{"formula": "amorphous InGaZnO₄ quenched at 3 K/ps", "case": "O atom (bonded to 3 In and 1 Ga; 3.85 Å from the defect) at interstitial H (charge +1; as a hydroxyl; nearest metals Ga at 2.3 Å, Ga at 2.4 Å, In at 2.6 Å, Ga at 3.0 Å and Ga at 3.0 Å)", "xc": "r2SCAN meta-GGA", "remark": "such values missed their lab check; a learned potential made the glass", "¹⁷O quadrupole coupling constant (C_Q) [MHz]": 4.27, "EFG asymmetry parameter η": 0.43}
{"formula": "amorphous In-Zn oxide (In:Zn = 5:1)", "case": "O atom (bonded to 3 In at 2.06 to 2.24 Å), defect-free, quenched sample 1", "xc": "r2SCAN meta-GGA", "remark": "such values missed their lab check; a learned potential made the glass", "¹⁷O quadrupole coupling constant (C_Q) [MHz]": 5.37, "EFG asymmetry parameter η": 0.58}
{"formula": "a-In–Ga–Zn–O with cation ratio In:Ga:Zn = 4:1:1", "case": "O atom (bonded to 3 In; 3.16 Å from the defect) at an O vacancy (charge +2; the missing O was bonded to 1 In, 1 Ga and 2 Zn; nearest metals In at 2.3 Å, Zn at 2.4 Å, Zn at 2.5 Å, Ga at 3.1 Å and Zn at 3.2 Å)", "xc": "HSE06 on r2SCAN geometries", "remark": "such values missed their lab check; a learned potential made the glass; includes a lasting rearrangement of the glass", "¹⁷O quadrupole coupling constant (C_Q) [MHz]": 5.95}
{"formula": "amorphous GaZnO_x (Ga/Zn = 1/1)", "case": "O atom (bonded to 2 Ga and 1 Zn; 2.69 Å from the defect) at an O vacancy holding one H (charge -1; as H on metal; the missing O was bonded to 3 Ga; nearest metals Ga at 1.8 Å, Ga at 1.9 Å, Ga at 2.3 Å, Zn at 3.1 Å and Zn at 3.2 Å)", "xc": "r2SCAN meta-GGA", "remark": "such values missed their lab check; a learned potential made the glass; metals trap two of the electrons, and in HSE06 such forms are almost never as stable as charge +1", "¹⁷O quadrupole coupling constant (C_Q) [MHz]": 3.33, "EFG asymmetry parameter η": 0.26}
{"formula": "amorphous InGaO_x (In/Ga = 1/1)", "case": "O atom (bonded to 3 In and 1 Ga; 3.51 Å from the defect) at interstitial H (charge +1; as a hydroxyl; nearest metals Ga at 2.4 Å, In at 2.7 Å, Ga at 2.8 Å, In at 2.9 Å and In at 3.1 Å)", "xc": "LAK on r2SCAN geometries", "remark": "such values missed their lab check; a learned potential made the glass; includes a lasting rearrangement of the glass", "¹⁷O quadrupole coupling constant (C_Q) [MHz]": 3.54}
{"formula": "amorphous In-Ga-Zn oxide (In:Ga:Zn = 5:1:6)", "case": "O atom (bonded to 1 In and 3 Zn; 3.19 Å from the defect) at interstitial H (charge +1; as a hydroxyl; nearest metals Zn at 2.6 Å, Zn at 2.6 Å, In at 2.6 Å, Zn at 2.8 Å and Zn at 2.8 Å)", "xc": "LAK on r2SCAN geometries", "remark": "such values missed their lab check; a learned potential made the glass; includes a lasting rearrangement of the glass", "¹⁷O quadrupole coupling constant (C_Q) [MHz]": 3.33}
{"formula": "amorphous In-Ga-Zn oxide (In:Ga:Zn = 4:2:3)", "case": "O atom (bonded to 2 In and 1 Zn; 3.22 Å from the defect) at an O vacancy holding one H (charge +1; as H on metal; the missing O was bonded to 1 In, 1 Ga and 1 Zn; nearest metals Ga at 1.8 Å, In at 2.1 Å, Zn at 2.4 Å, In at 3.2 Å and Zn at 3.3 Å)", "xc": "LAK on r2SCAN geometries", "remark": "such values missed their lab check; a learned potential made the glass", "¹⁷O quadrupole coupling constant (C_Q) [MHz]": 4.61}
{"formula": "a-In–Ga–Zn–O with cation ratio In:Ga:Zn = 2:1:2", "case": "O atom (bonded to 3 In; 3.40 Å from the defect) at an O vacancy (charge +2; the missing O was bonded to 2 In, 1 Ga and 1 Zn; nearest metals Zn at 2.0 Å, Ga at 2.4 Å, In at 2.4 Å, In at 2.4 Å and Zn at 3.2 Å)", "xc": "LAK on r2SCAN geometries", "remark": "such values missed their lab check; a learned potential made the glass; includes a lasting rearrangement of the glass", "¹⁷O quadrupole coupling constant (C_Q) [MHz]": 4.39}
{"formula": "a-In–Ga–Zn–O with cation ratio In:Ga:Zn = 10:1:1", "case": "O atom (bonded to 2 In and 1 Ga; 3.00 Å from the defect) at an O vacancy (charge +2; the missing O was bonded to 3 In; nearest metals In at 1.9 Å, In at 2.2 Å, In at 2.6 Å, In at 3.5 Å and In at 3.7 Å)", "xc": "LAK on r2SCAN geometries", "remark": "such values missed their lab check; a learned potential made the glass; the structure isn't a minimum in HSE06; includes a lasting rearrangement of the glass", "¹⁷O quadrupole coupling constant (C_Q) [MHz]": 5.62}
{"formula": "amorphous In-Ga-Zn oxide (In:Ga:Zn = 2:1:1)", "case": "O atom (bonded to 2 In, 1 Ga and 1 Zn at 1.91 to 2.24 Å), defect-free, quenched sample 1", "xc": "r2SCAN with semicore states", "remark": "such values missed their lab check; a learned potential made the glass", "¹⁷O quadrupole coupling constant (C_Q) [MHz]": 1.66}
{"formula": "amorphous InGaO_x (In/Ga = 3/1)", "case": "O atom (bonded to 3 In; 2.67 Å from the defect) at an O vacancy holding one H (charge +1; as H on metal; the missing O was bonded to 3 In and 1 Ga; nearest metals Ga at 1.8 Å, In at 2.3 Å, In at 2.4 Å, In at 2.8 Å and In at 3.7 Å)", "xc": "LAK on r2SCAN geometries", "remark": "such values missed their lab check; a learned potential made the glass", "¹⁷O quadrupole coupling constant (C_Q) [MHz]": 5.10}
{"formula": "amorphous In-Ga-Zn oxide (In:Ga:Zn = 5:1:3)", "case": "O atom (bonded to 3 In; to 3 In and 1 Ga without the defect; 3.08 Å from the defect) at an O vacancy (charge +2; the missing O was bonded to 3 In and 1 Zn; nearest metals In at 2.3 Å, In at 2.7 Å, Zn at 2.7 Å, In at 2.8 Å and In at 3.4 Å)", "xc": "HSE06 on r2SCAN geometries", "remark": "such values missed their lab check; a learned potential made the glass; includes a lasting rearrangement of the glass", "¹⁷O quadrupole coupling constant (C_Q) [MHz]": 4.83}
{"formula": "Ga₂O₃ (amorphous)", "case": "O atom (bonded to 3 Ga at 1.82 to 1.85 Å), defect-free, quenched sample 1", "xc": "HSE06 on r2SCAN geometries", "remark": "such values missed their lab check; a learned potential made the glass", "¹⁷O quadrupole coupling constant (C_Q) [MHz]": 6.20}
{"formula": "a-In–Ga–Zn–O with cation ratio In:Ga:Zn = 1:1:2", "case": "O atom (bonded to 1 In and 3 Zn; 3.09 Å from the defect) at interstitial H (charge +1; as a hydroxyl; nearest metals Ga at 2.3 Å, Zn at 2.4 Å, Ga at 2.7 Å, Zn at 2.9 Å and Ga at 3.6 Å)", "xc": "LAK on r2SCAN geometries", "remark": "such values missed their lab check; a learned potential made the glass", "¹⁷O quadrupole coupling constant (C_Q) [MHz]": 0.66}
{"formula": "a-In–Ga–Zn–O with cation ratio In:Ga:Zn = 1:2:1", "case": "O atom (bonded to 1 In and 2 Zn at 1.89 to 1.98 Å), defect-free, quenched sample 2", "xc": "LAK on r2SCAN geometries", "remark": "such values missed their lab check; a learned potential made the glass", "¹⁷O quadrupole coupling constant (C_Q) [MHz]": 4.94}
{"formula": "a-In–Ga–Zn–O with cation ratio In:Ga:Zn = 1:3:6", "case": "O atom (bonded to 1 Ga and 3 Zn; 2.99 Å from the defect) at interstitial H (charge -1; as H on metal; nearest metals Zn at 1.7 Å, In at 1.9 Å, Zn at 2.8 Å, Zn at 2.9 Å and Zn at 3.2 Å)", "xc": "LAK on r2SCAN geometries", "remark": "such values missed their lab check; a learned potential made the glass; usually not the lowest form at this charge", "¹⁷O quadrupole coupling constant (C_Q) [MHz]": 4.26}